Simulation summary

hydroxylated monoclinic HfO2(-111), with 2.3 terminal OH and 2.3 bridging OH per nm², C atom (bonded to H, O and 2 C; one of 4 alike) of intact adsorbed Ti(OiPr)4, coverage 0.57 per nm²
functional: PBEsol ΔSCF on r2SCAN+rVV10 geometries
remark: its lab check passed, but had no case like this
C 1s BE (vs. E<sub>vac</sub> of the adsorbate-free surface, one-point calibration to experiment): 291.22 eV

Q³ α-cristobalite SiO<sub>2</sub>(101) surface (4.9 SiOH nm⁻²), band of the bend of OH bonded to Al and Hf (one mode per cell) at the reacting site after the step Hf-O-H* + AlMe3 → Hf-O-AlMe2* + CH4 (earlier: HfCl4 binds at O-H and loses Cl as HCl, then H2O replaces the grafted group's Cl with OH, releasing HCl (three times)), slab model with a cell area of 1.6 nm²
functional: GGA-PBEsol
remark: not checked against measurements; the product may have lower forms; rough, from few k-points
integrated IR absorption intensity per cell, summed over both in-plane polarisations: 230 km/mol